Formula & Space group & Case & lab value & Functional & Result \\
\hline
PbFCl-type LaSF & - & - & density 5.581 g/cm³ (tetragonal PbFCl type, X-ray density), a = 4.024 Å (PbFCl type, X-ray powder diffraction) & DFT-PBEsol & density 5.711 g/cm³; mean distance to the nearest neighbour 2.668 Å; lattice constant a 4.001 Å; lattice constant c 6.899 Å; mean distance from the La site to its 4 nearest neighbours 2.555 Å \\
Ta$_3$Cd$_2$ & I4/mmm, no. 139 & - & - & DFT-r2SCAN & density 13.29 g/cm³; mean distance to the nearest neighbour 2.853 Å; lattice constant a 3.391 Å; lattice constant c 16.69 Å; mean distance from the Cd site to its 14 nearest neighbours 3.178 Å \\
NbSn$_2$S$_6$ & C2/m, no. 12 & - & - & r2SCAN+D3(BJ) & density 4.334 g/cm³; mean distance to the nearest neighbour 2.506 Å; lattice constant a 13.34 Å; lattice constant b 3.555 Å; lattice constant c 8.671 Å; β of the conventional cell 103.2 ° \\
Pb$_3$SeTe$_2$ & P-3m1, no. 164 & - & - & DFT-r2SCAN & density 8.015 g/cm³; mean distance to the nearest neighbour 3.186 Å; lattice constant a 4.536 Å; lattice constant c 11.11 Å; mean distance from the Pb site to its 6 nearest neighbours 3.209 Å \\
ordered HgCuS$_{1.5}$Te$_{0.5}$ & Cm, no. 8 & - & - & DFT-r2SCAN & density 6.756 g/cm³; mean distance to the nearest neighbour 2.355 Å; lattice constant a 13.63 Å; lattice constant b 3.960 Å; lattice constant c 6.945 Å; β of the conventional cell 99.46 ° \\
rutile-type ZrO$_2$ & - & - & ZrO2 (baddeleyite, P21/c): density 5.7 g/cm³ (specific gravity) & DFT-r2SCAN & density 5.293 g/cm³; mean distance to the nearest neighbour 2.106 Å; lattice constant a 4.870 Å; lattice constant c 3.260 Å; shortest distance from Zr to another atom 2.106 Å \\
WRu$_5$ & P-62m, no. 189 & - & - & DFT-PBEsol & density 13.92 g/cm³; mean distance to the nearest neighbour 2.650 Å; lattice constant a 4.710 Å; lattice constant c 4.281 Å; mean distance from the Ru site to its 12 nearest neighbours 2.685 Å \\
Mg$_2$AgGaTe$_3$Se & Cm, no. 8 & Cm chemical order, 50% hetero-pairs & - & DFT-HSE06 & density 4.669 g/cm³; mean distance to the nearest neighbour 2.590 Å; lattice constant a 12.57 Å; lattice constant b 8.880 Å; lattice constant c 8.769 Å; β of the conventional cell 90.48 ° \\
MgVF$_6$ & Cm, no. 8 & - & - & DFT-HSE06 & density 2.798 g/cm³; mean distance to the nearest neighbour 1.823 Å; lattice constant a 17.94 Å; lattice constant b 5.501 Å; lattice constant c 7.499 Å; β of the conventional cell 114.4 ° \\
Tl$_3$NaS$_2$ & P-4m2, no. 115 & - & - & DFT-r2SCAN & density 6.351 g/cm³; mean distance to the nearest neighbour 3.071 Å; lattice constant a 5.021 Å; lattice constant c 7.264 Å; mean distance from the Tl site to its first shell of neighbours 3.354 Å \\
HgS & P4$_2$/mnm, no. 136 & - & HgS (red, hexagonal, P3121): density 8.17 g/cm³ (298 K) & DFT-r2SCAN & density 7.025 g/cm³; mean distance to the nearest neighbour 2.518 Å; lattice constant a 7.217 Å; lattice constant c 4.224 Å; shortest distance from Hg to another atom 2.518 Å \\
ScAgSn$_2$Se$_4$ & P1, no. 1 & - & - & DFT-r2SCAN & density 5.905 g/cm³; mean distance to the nearest neighbour 2.796 Å; lattice constant a 8.122 Å; lattice constant b 8.322 Å; lattice constant c 10.87 Å \\
Zn3CdIr4Rh4Al4 & P-43m & - & - & DFT-r2SCAN & density 12.02 g/cm³; mean distance to the nearest neighbour 2.588 Å; lattice constant a 6.043 Å; mean distance from the Zn site to its 8 nearest neighbours 2.598 Å \\
LaPtGa5 & P4/mmm & - & - & DFT-r2SCAN & density 8.193 g/cm³; mean distance to the nearest neighbour 2.741 Å; lattice constant a 4.438 Å; lattice constant c 7.024 Å; mean distance from the Pt site to its 8 nearest neighbours 2.600 Å \\
Ca$_2$MgTl$_4$Al$_2$ & P-1, no. 2 & P-1 chemical order, 67% hetero-pairs & - & DFT-PBEsol & density 7.281 g/cm³; mean distance to the nearest neighbour 2.923 Å; lattice constant a 6.103 Å; lattice constant b 8.483 Å; lattice constant c 9.284 Å \\
ordered Mg$_{0.5}$Zn$_{0.5}$S$_{0.5}$Se$_{0.5}$ & R3m, no. 160 & - & - & DFT-HSE06 & density 3.634 g/cm³; mean distance to the nearest neighbour 2.429 Å; lattice constant a 4.008 Å; lattice constant c 59.33 Å; mean distance from the Mg site to its 4 nearest neighbours 2.491 Å \\